[RPBE] nickel (space group Fm-3m): cohesive energy = 4.13 eV/atom; vs measured: cohesive energy = 4.435 eV per atom